Calculations on bis(ethylcyclopentadienyl)ruthenium adsorbed on a full inhibitor layer of hexafluoroacetylacetone (enol) (bound by Hhfac → C5HO2F6* + ½ H2; 2.5 per nm²) on clean Ru(0001) surface (simulation cell cross-section 1.57 nm²) with rev-vdW-DF2//r2SCAN+rVV10 (remark: not checked against measurements) yield a molecular adsorption energy (negative if bound) of -0.62 eV.